DFT (r2SCAN) gives hexagonal VTiCAs (P6$_{3}$mc) a resistivity–mean free path product along the worst axis of 33.9 ×10⁻¹⁶ Ω m².

DFT (r2SCAN) gives monoclinic Be$_{2}$CaRb$_{2}$S$_{4}$ (C2/m) a mean Rb Bader volume of 27.3 Å3, a mean Ca Bader volume of 12.9 Å3, a mean Be Bader volume of 2.2 Å3 and a mean S Bader volume of 33.3 Å3.